{"compound": "Y2SnC", "space_group": "P63/mmc, hexagonal", "system": "(10-10) surface plane, t_film = 15.5 Å", "method": "vdW-DF3-opt1", "work function [eV]": 3.25}
{"compound": "Pb2SBr2", "space_group": "Cmcm, orthorhombic", "system": "two-dimensional structure, 2L", "method": "HSE06", "electron affinity [eV]": 3.04}
{"compound": "Fe2Pt2Cu5Ni", "space_group": "Pm", "method": "r²SCAN", "density of states within about 0.4 eV of the Fermi level [states/eV per atom]": 0.583, "spin polarisation near the Fermi level [%]": -30.75, "largest spin moment on one atom [μB]": 3.007}
{"compound": "RbAlSe2", "space_group": "C2/c, monoclinic", "method": "WC", "onset of strong absorption (10 per μm) [eV]": 3.749, "reflectance at 589 nm [%]": 15.07, "refractive index at 589 nm": 2.269, "extinction coefficient at 589 nm": 0.000, "refractive index at 193 nm": 2.098, "extinction coefficient at 193 nm": 1.783}
{"compound": "Lu2Si2O7", "space_group": "P21/c, monoclinic", "system": "(010) surface plane, t_film = 10.6 Å", "method": "vdW-DF2", "electron affinity [eV]": 3.30}
{"compound": "BiSb2GaSe6", "system": "neutral Sb vacancy defect (VSb) (5-fold site) in a sheet, cell size N_atoms = 20", "method": "HSEsol", "remark": "doubtful", "electron affinity [eV]": 5.26}
{"compound": "Au4Cu", "space_group": "C2/m, monoclinic", "system": "neutral Cu vacancy defect (VCu), cell size N_atoms = 30", "method": "HSE03", "density of states within about 0.4 eV of the Fermi level [states/eV per atom]": 0.243}
{"compound": "Ca4CuAg3Te4F4", "space_group": "I-42m, tetragonal", "method": "r²SCAN", "energy of formation [eV/atom]": -2.07}